Calculated properties

Formula, System, Functional, Remark, Average static dielectric constant, Static dielectric constant along a, Static dielectric constant along b, c-axis static dielectric constant
"anatase TiO2:Er,F (1 Er replacing Ti, 1 F replacing O, 8-formula-unit cell)", "lowest arrangement found, stress-free, space group Cm, the ideal anatase cell's axes a ≤ b, single domain at 0 K and fixed strain", DFT-PBEsol, "the same calculation in r2SCAN+rVV10 missed its lab check; a very soft mode makes the permittivity uncertain along one axis; functionals disagree over twofold along one direction; functionals disagree on whether it's polar; the cell is polar, so this may be a frozen ferroelectric's response", 133, 48.3, 325, 24.4